Simulation summary

Nb2CS2, sheet, +1% uniaxial strain along the shortest lattice vector / r²SCAN / workfunction 5.71 eV
Mn4Se3Te, sheet / LDA (remark: doubtful) / workfunction 4.31 eV
CuTe (cupric telluride), sheet, +4.5% in-plane biaxial strain / r²SCAN / workfunction 5.03 eV
TiSe2 (titanium(IV) selenide), sheet, +2% in-plane biaxial strain / GGA-PBE / workfunction 5.37 eV
WMo3SeTe7, sheet / RPBE (remark: doubtful) / workfunction 4.35 eV
NbSTe, sheet, in the PtSTe lattice / r²SCAN (remark: doubtful) / workfunction 5.22 eV
ZrSnSe2S2, sheet / GGA-PBE (remark: doubtful) / workfunction 6.00 eV
In2SSeTe, sheet / LDA (remark: doubtful) / workfunction 5.86 eV
HfSTe, sheet, in the ReSTe lattice / revPBE (remark: doubtful) / workfunction 3.77 eV
MnOBr, sheet / r²SCAN / workfunction 6.20 eV
YZrCl2, sheet, +3.6% in-plane biaxial strain / r²SCAN (remark: doubtful) / workfunction 4.82 eV
Fe4Se3Te, sheet / GGA-PBE (remark: doubtful) / workfunction 4.07 eV
HfSnSe2Te2, sheet / GGA-PBE / workfunction 5.48 eV
ZrSnTe4, sheet / GGA-PBEsol / workfunction 5.24 eV
HfVS2Se2, sheet / AM05 / workfunction 5.40 eV
TiSeTe, sheet / HSEsol (remark: doubtful: this k-mesh is coarse for a metal) / workfunction 4.82 eV
NbWSe4, sheet / rev-vdW-DF2 / workfunction 5.56 eV
ZrS2 (zirconium disulphide), sheet, in the TiS2 lattice / LDA / workfunction 5.98 eV
NbW3S8, sheet / r²SCAN / workfunction 5.89 eV
FeSe, sheet, +1.5% biaxial strain in its plane / GGA-PBEsol (remark: doubtful) / workfunction 4.45 eV
NbMoSe2Te2, sheet, -1.5% biaxial strain in its plane / r2SCAN+rVV10 (remark: doubtful) / workfunction 5.20 eV
CrSbS3, sheet / HSE03 (remark: doubtful: this k-mesh is coarse for a metal) / workfunction 5.60 eV
TaWMo2Se8, sheet / r²SCAN / workfunction 5.54 eV
Ga2SeTe2, sheet / HSE (remark: doubtful: this k-mesh is coarse for a metal) / workfunction 5.54 eV
CuO (copper monoxide), sheet, in-plane uniaxial ε = +1.2%, ⊥ shortest lattice translation / LDA / workfunction 5.36 eV
ZrTe2 (zirconium(IV) telluride), sheet, +1.5% in-plane biaxial strain / revPBE (remark: doubtful) / workfunction 4.80 eV
FeCl2 (iron dichloride), sheet / rVV10 / workfunction 5.75 eV
HfVSe4, sheet / GGA-PBEsol / workfunction 5.35 eV
AsNbSe4, sheet / LDA (remark: doubtful) / workfunction 5.49 eV
Nb3WS4Se4, sheet / GGA-PBE (remark: doubtful) / workfunction 5.48 eV
Co2AsI, sheet / LDA (remark: doubtful) / workfunction 4.62 eV
NbWTe3S, sheet / GGA-PBEsol / workfunction 5.00 eV